DFT results

PBE0-D3(BJ)//ωB97X-D3(BJ) gives the gas-phase dissociative electron attachment e⁻ + CHBr2 → CHBr⁻ + Br (remark: not checked against measurements) a thermodynamic threshold energy at 0 K of 1.69 eV.
PBE0-D3(BJ)/SMD//B3LYP-D4 predicts that the aqueous cleavage of the Si-O bond of Si(OCH3)2(CH2OC(O)(C(CH3)(=CH2)))-OCH3 by OH⁻ (3 further explicit waters, etchant at 1 mol/L, associative path) (remark: this method missed its lab check; the change with temperature is unreliable) has a base-10 logarithm of the per-bond Eyring rate in s⁻¹ at 80 °C and an etchant concentration of 1 mol L⁻¹ of 2.2.
rev-vdW-DF2 gives solid Sn(C5H8NS2)(Me)2Cl (C5H8NS2 has SMILES S=C([S-])N1CCCC1) (molecular crystal, space group P-1, Z = 2 in the primitive cell) (remark: this method missed its lab check on differences between like compounds; probably too high, as the crystal has no thermal expansion or disorder) a subl. entropy (298 K, 1 bar) of 235 J/(mol K).
DD-PBE0 on r2SCAN geometries gives an extra K atom in amorphous LaAlO3 (charge +1, mean over cells) (remark: not checked against measurements; a learned potential made the glass) an Em for migration 10 Å away from the lowest-energy site of 2.92 eV.
PBE0-D3(BJ) gives gaseous SeHBr an electric dipole moment of 1.11 D, an E(HOMO) of -6.94 eV, a calculated HOMO-LUMO energy gap of 4.32 eV, a ZPE correction to the electronic energy of 20.9 kJ/mol, a standard absolute molar entropy, 298 K of 275 J/(mol K) and a wavenumber of the strongest IR-active mode in the harmonic approximation of 314 1/cm.
detailed balance with unit sticking on r2SCAN+rVV10//rev-vdW-DF2 gives MoCl5 adsorbed on Si-terminated t-MoSi2(112) (remark: the same calculation in rev-vdW-DF2 missed its lab check on binding energies; some starts fell apart, so it may be short-lived) a log10 of the rate constant for desorption in s⁻¹ at 200 °C of -20.7, a log10 of the rate constant for desorption in s⁻¹ at 300 °C of -13.9 and a log10 of the rate constant for desorption in s⁻¹ at 400 °C of -9.2.
rev-vdW-DF2 predicts that NH3 adsorbed on Ru(0001) precovered with 2.0 tmm per nm² (1.02 nm² cell, tmm: trimethylenemethane) (remark: this method missed its lab check on clean surfaces) has an energy of adsorption (negative = exothermic) of -0.87 eV and a ΔE_ads relative to the clean surface (positive = weaker adsorption) of 0.32 eV.
LAK with a full core hole on r2SCAN geometries predicts that an O atom (neighbours Zn at 1.93 Å (which has 5 O), Zn at 1.95 Å (4 O), Zn at 1.97 Å (4 O)) in amorphous In-Ga-Zn oxide (In:Ga:Zn = 2:1:2) (defect-free, quenched sample 4, 1 eV broadening, energy scale calibrated to ZnO's measured peak) (remark: not checked against measurements; a learned potential made the glass) has an O K-edge XANES peak height (absolute cross section, peak 1 of 2) of 1.20 Mb and an absolute height of the 2nd of 2 peaks in the oxygen K-edge absorption spectrum of 0.36 Mb.